Simulation summary

N12-SX run on Mg4SnGeO8 in Cm (remark: doubtful: it includes the strain energy of another functional's geometry) finished: energy of mixing from Mg2GeO4 and Mg2SnO4 in the Cmc21 structure = 10.56 meV/atom